Calculations on Ga7P4As3 (R3, No. 146) (-0.5% biaxial strain in the (0001) plane) with DFT-PBEsol yield a V/N of 21.0 Å³ per atom. With PET-OMat-S (machine-learned potential), we obtain for CuAu-ordered AlGaN2 (P-4m2, No. 115) a V/N of 11.2 Å³ per atom.